C₈H₈Br₂F₂ (P2₁/c, no. 14) was studied in r2SCAN+rVV10, where its mean electron effective mass equals 2.70 electron masses.

LiH₆I (Immm, no. 71) was studied in r2SCAN+rVV10, where its mean electron effective mass equals 0.96 electron masses.

Within r2SCAN meta-GGA, AlSnIrO₆ (P-31c, no. 163) is found to have a mean electron effective mass of 4.50 electron masses.

Rb₃Pr₂NdO₆ (C2/m, no. 12) was studied in r2SCAN meta-GGA, where its mean electron effective mass equals 0.62 electron masses.

Within r2SCAN+rVV10, Ba4Si2Te5Se3 (P1) is found to have a mean electron effective mass of 0.70 electron masses.

Ba₂Nb₂O₇ (C2/m, no. 12) was studied in r2SCAN meta-GGA, where its mean electron effective mass equals 0.82 electron masses.

Within r2SCAN meta-GGA, NaBrF₆ (R-3, no. 148) is found to have a mean electron effective mass of 9.80 electron masses.

Within r2SCAN+U, AlMoO₃ (P2₁/m, no. 11) is found to have a mean electron effective mass of 0.87 electron masses.

Within r2SCAN meta-GGA, Tl₃Cd₂SbO₆ (C2/m, no. 12) is found to have a mean electron effective mass of 0.27 electron masses.

Within r2SCAN meta-GGA, RbAcSiO₄ (P2₁/m, no. 11) is found to have a mean electron effective mass of 0.46 electron masses.

LiAsO2 (P21/c) was studied in r2SCAN+rVV10, where its mean electron effective mass equals 2.10 electron masses.

Within r2SCAN+rVV10, C₈H₄B₂S₆ (P2₁/c, no. 14) is found to have a mean electron effective mass of 5.00 electron masses.

Within r2SCAN meta-GGA, Cs₂SrCd₂O₄ (C2/m, no. 12) is found to have a mean electron effective mass of 0.41 electron masses.

Ac₂(CN₂)Se₂ (C2/m, no. 12) was studied in r2SCAN meta-GGA, where its mean electron effective mass equals 1.30 electron masses.

Within r2SCAN+U+rVV10, PbMnCl₅ (C2/c, no. 15) is found to have a mean electron effective mass of 9.00 electron masses.

Within r2SCAN+rVV10, LaMnInS₃ (P2₁/m, no. 11) is found to have a mean electron effective mass of 2.40 electron masses.

Within r2SCAN meta-GGA, Ag2GeF6 (P21/c) is found to have a mean electron effective mass of 0.50 electron masses.

Within r2SCAN meta-GGA, Li2CeAgBi2 (P-3m1) is found to have a mean electron effective mass of 0.47 electron masses.

Within r2SCAN+rVV10, RbTlHgCl₆ (P312, no. 149) is found to have a mean electron effective mass of 0.97 electron masses.

Within r2SCAN+rVV10, LiScP₂S₆ (P-31c, no. 163) is found to have a mean electron effective mass of 1.30 electron masses.

C₁₆H₁₁Cl₂NOS (P-1, no. 2) was studied in r2SCAN+rVV10, where its mean electron effective mass equals 8.70 electron masses.

RbV2SbO8 (C2/m) was studied in r2SCAN meta-GGA, where its mean electron effective mass equals 2.70 electron masses.

Within r2SCAN meta-GGA, Li3PmBi2S6 (C2/m) is found to have a mean electron effective mass of 0.59 electron masses.

Within r2SCAN+U, LiMn₃(HSeO₃)₆(SeO₃)₂ (R-3, no. 148) is found to have a mean electron effective mass of 1.50 electron masses.